ScMoB4 (#191) / r2SCAN / number of 3d electrons per scandium atom in filled states: 2.0 / centroid of the occupied Sc 3d PDOS (EF = 0): -3.37 eV / number of 4d electrons per molybdenum atom in filled states: 5.0 / centroid of the occupied Mo 4d PDOS (EF = 0): -4.36 eV / number of 2p electrons per boron atom in filled states: 2.5 / centroid of the occupied B 2p PDOS (EF = 0): -5.55 eV
Ag5BiF8 (#82) / r2SCAN / number of 4d electrons per silver atom in filled states: 9.9 / DOS-weighted average of E − E_VBM over occupied Ag 4d states: -1.22 eV / number of 6s electrons per bismuth atom in filled states: 1.9 / DOS-weighted average of E − E_VBM over occupied Bi 6s states: -8.17 eV / number of 6p electrons per bismuth atom in filled states: 1.0 / DOS-weighted average of E − E_VBM over occupied Bi 6p states: -5.15 eV
Mg2Ir3PtSn4 (P-4m2) / r2SCAN / number of 5p electrons per tin atom in filled states: 2.8 / centroid of the occupied Sn 5p PDOS (EF = 0): -4.17 eV
LaCuGa6 (#123) / r2SCAN / number of 4s electrons per gallium atom in filled states: 1.0 / centroid of the occupied Ga 4s PDOS (EF = 0): -6.95 eV / number of 4p electrons per gallium atom in filled states: 2.1 / centroid of the occupied Ga 4p PDOS (EF = 0): -3.81 eV
C15H6BrNO3 (P-1) / r2SCAN+rVV10 / number of 2p electrons per nitrogen atom in filled states: 3.5 / DOS-weighted average of E − E_VBM over occupied N 2p states: -3.05 eV / number of 4p electrons per bromine atom in filled states: 5.0 / DOS-weighted average of E − E_VBM over occupied Br 4p states: -2.34 eV
AgPdInO4 (#74) / r2SCAN / number of 5p electrons per indium atom in filled states: 0.7 / DOS-weighted average of E − E_VBM over occupied In 5p states: -4.15 eV / number of 2p electrons per oxygen atom in filled states: 4.9 / DOS-weighted average of E − E_VBM over occupied O 2p states: -3.63 eV
rubidium pentahydrogen diphosphate (#15) / r2SCAN / number of 4p electrons per rubidium atom in filled states: 6.0 / DOS-weighted average of E − E_VBM over occupied Rb 4p states: -7.75 eV / number of 1s electrons per hydrogen atom in filled states: 0.4 / DOS-weighted average of E − E_VBM over occupied H 1s states: -7.05 eV / number of 3p electrons per phosphorus atom in filled states: 1.1 / DOS-weighted average of E − E_VBM over occupied P 3p states: -4.95 eV
Fe4GaGe3 (#146) / r2SCAN / number of 4s electrons per germanium atom in filled states: 1.4 / centroid of the occupied Ge 4s PDOS (EF = 0): -9.37 eV / number of 4p electrons per germanium atom in filled states: 2.9 / centroid of the occupied Ge 4p PDOS (EF = 0): -4.53 eV
Na4Y3SbTe8 (#166) / r2SCAN+rVV10 / number of 5p electrons per tellurium atom in filled states: 4.8 / DOS-weighted average of E − E_VBM over occupied Te 5p states: -1.71 eV
C16H18O3 (#4) / r2SCAN+rVV10 / number of 2p electrons per carbon atom in filled states: 2.8 / DOS-weighted average of E − E_VBM over occupied C 2p states: -4.87 eV / number of 1s electrons per hydrogen atom in filled states: 0.7 / DOS-weighted average of E − E_VBM over occupied H 1s states: -5.25 eV / number of 2p electrons per oxygen atom in filled states: 4.5 / DOS-weighted average of E − E_VBM over occupied O 2p states: -3.88 eV
BaMnCl4 (#141) / r2SCAN+U+rVV10 / number of 5p electrons per barium atom in filled states: 6.0 / DOS-weighted average of E − E_VBM over occupied Ba 5p states: -10.89 eV / number of 3d electrons per manganese atom in filled states: 5.2 / DOS-weighted average of E − E_VBM over occupied Mn 3d states: -2.23 eV / number of 3p electrons per chlorine atom in filled states: 5.7 / DOS-weighted average of E − E_VBM over occupied Cl 3p states: -1.69 eV
Rh2NbGa (I4/mmm) / r2SCAN / number of 4p electrons per gallium atom in filled states: 2.3 / centroid of the occupied Ga 4p PDOS (EF = 0): -3.94 eV
LaPd2P2 (#129) / r2SCAN / number of 5d electrons per lanthanum atom in filled states: 2.1 / centroid of the occupied La 5d PDOS (EF = 0): -3.10 eV / number of 4f electrons per lanthanum atom in filled states: 0.2 / centroid of the occupied La 4f PDOS (EF = 0): -2.16 eV / number of 4d electrons per palladium atom in filled states: 9.1 / centroid of the occupied Pd 4d PDOS (EF = 0): -3.89 eV
Cr3MnAs4 (#10) / r2SCAN / number of 4p electrons per arsenic atom in filled states: 3.9 / centroid of the occupied As 4p PDOS (EF = 0): -3.38 eV
CaZn2Ga2 (I4/mmm) / r2SCAN / number of 3d electrons per zinc atom in filled states: 10 / centroid of the occupied Zn 3d PDOS (EF = 0): -7.47 eV / number of 4s electrons per gallium atom in filled states: 1.4 / centroid of the occupied Ga 4s PDOS (EF = 0): -6.58 eV / number of 4p electrons per gallium atom in filled states: 3.2 / centroid of the occupied Ga 4p PDOS (EF = 0): -2.59 eV
Co2Pt3Zn (P4/mmm) / r2SCAN / number of 3d electrons per cobalt atom in filled states: 7.6 / centroid of the occupied Co 3d PDOS (EF = 0): -2.75 eV / number of 5d electrons per platinum atom in filled states: 9.1 / centroid of the occupied Pt 5d PDOS (EF = 0): -3.64 eV / number of 3d electrons per zinc atom in filled states: 10 / centroid of the occupied Zn 3d PDOS (EF = 0): -7.50 eV
TiCo3Ir2Al2 (#115) / r2SCAN / number of 3d electrons per titanium atom in filled states: 2.9 / centroid of the occupied Ti 3d PDOS (EF = 0): -3.02 eV / number of 3d electrons per cobalt atom in filled states: 7.8 / centroid of the occupied Co 3d PDOS (EF = 0): -2.61 eV / number of 5d electrons per iridium atom in filled states: 8.1 / centroid of the occupied Ir 5d PDOS (EF = 0): -3.73 eV
HfRuPtZn (#216) / r2SCAN / number of 3d electrons per zinc atom in filled states: 10 / centroid of the occupied Zn 3d PDOS (EF = 0): -7.45 eV
C13H15NO3 (#2) / r2SCAN+rVV10 / number of 2p electrons per carbon atom in filled states: 2.7 / DOS-weighted average of E − E_VBM over occupied C 2p states: -4.70 eV / number of 1s electrons per hydrogen atom in filled states: 0.7 / DOS-weighted average of E − E_VBM over occupied H 1s states: -5.04 eV / number of 2p electrons per oxygen atom in filled states: 4.5 / DOS-weighted average of E − E_VBM over occupied O 2p states: -3.59 eV
C12H13BrO3 (#4) / r2SCAN+rVV10 / number of 2p electrons per carbon atom in filled states: 2.7 / DOS-weighted average of E − E_VBM over occupied C 2p states: -4.56 eV / number of 1s electrons per hydrogen atom in filled states: 0.7 / DOS-weighted average of E − E_VBM over occupied H 1s states: -5.12 eV / number of 2p electrons per oxygen atom in filled states: 4.5 / DOS-weighted average of E − E_VBM over occupied O 2p states: -3.20 eV
LaIrPdSn2 (#11) / r2SCAN / number of 5d electrons per lanthanum atom in filled states: 2.0 / centroid of the occupied La 5d PDOS (EF = 0): -2.33 eV / number of 4f electrons per lanthanum atom in filled states: 0.2 / centroid of the occupied La 4f PDOS (EF = 0): -1.70 eV / number of 5d electrons per iridium atom in filled states: 8.2 / centroid of the occupied Ir 5d PDOS (EF = 0): -2.48 eV
Nb5Te (Cmmm) / r2SCAN / number of 4d electrons per niobium atom in filled states: 4.3 / centroid of the occupied Nb 4d PDOS (EF = 0): -1.94 eV / number of 5s electrons per tellurium atom in filled states: 1.5 / centroid of the occupied Te 5s PDOS (EF = 0): -13.44 eV / number of 5p electrons per tellurium atom in filled states: 4.0 / centroid of the occupied Te 5p PDOS (EF = 0): -5.50 eV
Ba2Mg (I4/mmm) / r2SCAN / number of 5p electrons per barium atom in filled states: 6.0 / centroid of the occupied Ba 5p PDOS (EF = 0): -14.52 eV
rock-salt potassium fluoride / r2SCAN / number of 3p electrons per potassium atom in filled states: 6.0 / DOS-weighted average of E − E_VBM over occupied K 3p states: -9.65 eV / number of 2p electrons per fluorine atom in filled states: 5.8 / DOS-weighted average of E − E_VBM over occupied F 2p states: -0.27 eV
UGa2 (#191) / r2SCAN / number of 4p electrons per gallium atom in filled states: 2.1 / centroid of the occupied Ga 4p PDOS (EF = 0): -2.75 eV
Sn(NH2)2F2 (#12) / r2SCAN+rVV10 / number of 5s electrons per tin atom in filled states: 0.8 / DOS-weighted average of E − E_VBM over occupied Sn 5s states: -7.03 eV / number of 5p electrons per tin atom in filled states: 1.0 / DOS-weighted average of E − E_VBM over occupied Sn 5p states: -4.07 eV / number of 2p electrons per nitrogen atom in filled states: 4.3 / DOS-weighted average of E − E_VBM over occupied N 2p states: -4.03 eV
BaRh2GaP (#107) / r2SCAN / number of 4p electrons per gallium atom in filled states: 2.3 / centroid of the occupied Ga 4p PDOS (EF = 0): -2.68 eV / number of 3p electrons per phosphorus atom in filled states: 3.7 / centroid of the occupied P 3p PDOS (EF = 0): -4.35 eV
La3Mg3PdAu2 (#189) / r2SCAN / number of 5d electrons per lanthanum atom in filled states: 2.5 / centroid of the occupied La 5d PDOS (EF = 0): -1.97 eV / number of 4f electrons per lanthanum atom in filled states: 0.2 / centroid of the occupied La 4f PDOS (EF = 0): -1.67 eV / number of 4d electrons per palladium atom in filled states: 9.5 / centroid of the occupied Pd 4d PDOS (EF = 0): -3.18 eV
ScFe2GeC (#63) / r2SCAN / number of 3d electrons per scandium atom in filled states: 1.8 / centroid of the occupied Sc 3d PDOS (EF = 0): -2.86 eV / number of 3d electrons per iron atom in filled states: 6.8 / centroid of the occupied Fe 3d PDOS (EF = 0): -2.83 eV / number of 4s electrons per germanium atom in filled states: 1.4 / centroid of the occupied Ge 4s PDOS (EF = 0): -9.86 eV
TiNbGa6 (#123) / r2SCAN / number of 3d electrons per titanium atom in filled states: 3.1 / centroid of the occupied Ti 3d PDOS (EF = 0): -1.68 eV / number of 4d electrons per niobium atom in filled states: 4.6 / centroid of the occupied Nb 4d PDOS (EF = 0): -2.49 eV / number of 4s electrons per gallium atom in filled states: 1.0 / centroid of the occupied Ga 4s PDOS (EF = 0): -6.66 eV
La6CoIn2N (#2) / r2SCAN / number of 5d electrons per lanthanum atom in filled states: 2.0 / centroid of the occupied La 5d PDOS (EF = 0): -1.63 eV / number of 4f electrons per lanthanum atom in filled states: 0.2 / centroid of the occupied La 4f PDOS (EF = 0): -1.44 eV / number of 3d electrons per cobalt atom in filled states: 7.9 / centroid of the occupied Co 3d PDOS (EF = 0): -1.95 eV
SrCd2Sb2 (P-3m1) / r2SCAN+rVV10 / number of 4d electrons per cadmium atom in filled states: 10 / DOS-weighted average of E − E_VBM over occupied Cd 4d states: -9.21 eV / number of 5s electrons per antimony atom in filled states: 1.8 / DOS-weighted average of E − E_VBM over occupied Sb 5s states: -9.42 eV / number of 5p electrons per antimony atom in filled states: 4.7 / DOS-weighted average of E − E_VBM over occupied Sb 5p states: -2.37 eV